First-principles data

Task: estimate the LAK on r2SCAN geometries result for an O atom (bonded to 1 Ga and 3 Zn at 1.85 to 2.12 Å) in amorphous InGaZnO4 (cooled at 3 K/ps) (defect-free, quenched sample 5) (remark: such values missed their lab check; a learned potential made the glass).
Answer: C_Q(¹⁷O) -3.18 MHz